crystal	case	functional	remark	E_vac(modified) − E_vac(unmodified), each relative to the potential deep in the slab [eV]
H-passivated Si(110) slab, one H per top Si atom, with 0.8 HCl per square nanometre adsorbed on it	periodic surface cell, 1.25 nm² in area	rev-vdW-DF2//r2SCAN+rVV10	a rebuilt layer, which a real surface needn't reach; r2SCAN+rVV10 missed its lab check on level shifts	0.20
(0001)-oriented α-quartz SiO₂ taken from a bare surface of siloxane bridges to a loading of 4.9 adsorbed HF per nm²	periodic surface cell, 1.44 nm² in area	r2SCAN+rVV10	a rebuilt layer, which a real surface needn't reach	-0.05